Simulation summary

| crystal | space group | system | method | enthalpy of formation [eV/atom] | measured |
|---|---|---|---|---|---|
| RbVMo2O8 | P-3m1 | - | r2SCAN+U | -2.17 | - |
| LiNbOsSn | F-43m | - | DFT-r2SCAN | -0.37 | - |
| Ba2Co2O5 | C2/c | - | r2SCAN+U | -2.00 | - |
| SrPb3F8 | I4/mmm | - | PBE0 | -2.84 | - |
| Ba2LuBiO6 | I4/m | - | DFT-PBE | -2.41 | - |
| Mn3Co3Sb2 | R-3m | - | DFT-r2SCAN | -0.15 | - |
| SrCaHf2O6 | Pmc21 | - | DFT-r2SCAN | -3.64 | - |
| lithium gallium ditelluride | P41212 | - | r2SCAN+D4 | -0.68 | - |
| cesium trichlorochromate(II) | C2/c | - | r2SCAN+U | -1.78 | - |
| pyrochlore TlTaO3 | - | - | DFT-r2SCAN | -2.48 | - |
| sodium triborate | Pccn | no spin | r2SCAN+rVV10 | -2.56 | Na2B6O10 (phase not stated): formation enthalpy -1094.7 kcal/mol (polycrystal, 298 K, solution calorimetry) |
| niobium(IV) iodide | P-1 | no spin | r2SCAN+rVV10 | -0.54 | NbI4 (Cmc21): formation enthalpy -260 kJ/mol |
| lanthanum aluminum germanide | P-6m2 | - | DFT-r2SCAN | -0.79 | - |
| antifluorite dipotassium sulfide | - | - | r2SCAN+rVV10 | -1.27 | formation enthalpy -91 kcal/mol (298 K) |
| TiOsP | Pnma | - | r2SCAN+rVV10 | -0.94 | - |
| Ag2Nb4O11 | P-1 | - | DFT-r2SCAN | -2.39 | - |
| CsUS3 | R-3 | - | r2SCAN+rVV10 | -1.61 | - |
| Na3Li5Fe4O12 | C2 | - | r2SCAN+U | -1.74 | - |
| KMg(CO3)(HCO3)·H2O | P21 | - | PBE0 | -1.65 | - |
| NaAc2ReO6 | Fm-3m | - | DFT-r2SCAN | -2.71 | - |
| defect chalcopyrite HgGa2Te4 | I-4 | - | DFT-r2SCAN | -0.37 | - |
| caesium nitrite | P3121 | - | DFT-r2SCAN | -0.99 | CsNO2 (Pm-3m): formation enthalpy -85 kcal/mol (298 K) |
| TiW2Os | F-43m | - | DFT-PBE | -0.22 | - |
| BiSnI2 | R-3m | - | r2SCAN+rVV10 | -0.36 | - |
| Nb2VS4 | Cc | - | r2SCAN+rVV10 | -1.34 | - |
| Cs3ZnCl5 | P2221 | - | r2SCAN+rVV10 | -2.04 | - |
| boric oxide | Fmm2 | - | DFT-r2SCAN | -2.50 | B2O3 (phase not stated): formation enthalpy -1273 kJ/mol (298 K) |
| La2GeHI | R3m | - | DFT-PBE | -0.97 | - |
| manganese(II) selenide | P4/nmm | - | DFT-r2SCAN | -0.91 | MnSe (Fm-3m): formation enthalpy -172 kJ/mol |
| Ag2B4O7 | P-6 | - | r2SCAN+rVV10 | -2.01 | - |
| half-Heusler LiMgSb | F-43m | - | DFT-HSE06 | -0.48 | - |
| tetragonal BiOBr | P4/nmm | - | rev-vdW-DF2 | -1.22 | formation enthalpy -1.03 eV/atom |